Computed values

Q: What does HISS give for rhombohedral MgSn5 [R32, #155]?
A: The N(E) within ~0.2 eV of E_F is 0.518 states/eV per atom.

Task: estimate the hybrid DFT (HSE06) result for rhombohedral GaAuBi2 [R3m, #160].
Answer: computed E_gap 0.00 eV

Q: What does MACE-MPA-0 (machine-learned potential) give for cubic FeSi2 [Fm-3m, #225] (biaxially strained by -0.5% in the (111) plane)?
A: The lowest q = 0 optical phonon frequency ν_opt (minus sign if imaginary) is 264.7 cm^-1.

Q: What does PET-OMat-S+D3(BJ) (machine-learned potential) give for InAl2S3 [C2/m]?
A: The formation energy from the elements is -0.78 eV/atom.

Task: estimate the DFT (PBEsol) result for tetragonal MgScAuPt [P4mm, #99] (same cell size and shape as MgScIrPt).
Answer: electron-phonon resistivity at 300 K 12.3 uOhm cm

Q: What does PET-OMAD-S (machine-learned potential) give for trigonal Zn3Mg3Se5Te [P3m1, #156]?
A: The single-crystal elastic constant C44 is 14.77 GPa, the Poisson's ratio (Hill) is 0.338, the longitudinal sound velocity v_l (polycrystalline) is 4.149 km s⁻¹, the transverse acoustic velocity v_T in polycrystalline form is 2.055 km s⁻¹ and the Debye temperature from elastic constants is 234.2 K.

Task: estimate the r2SCANh result for MgCdTe2 [P-4m2].
Answer: computed minimum vertical band gap 2.489 eV

Q: What does HISS give for Cr2MoRh9 [P-3m1]?
A: The computed E_gap is 0.00 eV.